isolated neutral Hf–Tl atom pair, minimum-energy electronic state among those found | scalar-relativistic r2SCAN | ΔE from the lowest to the next-lowest electronic configuration found at R = 1.8 Å 0.21 eV | ΔE from the lowest to the next-lowest electronic configuration found at R = 2 Å 0.21 eV | ΔE from the lowest to the next-lowest electronic configuration found at R = 2.2 Å 0.05 eV | ΔE from the lowest to the next-lowest electronic configuration found at R = 2.4 Å 0.12 eV | ΔE from the lowest to the next-lowest electronic configuration found at R = 2.6 Å 0.11 eV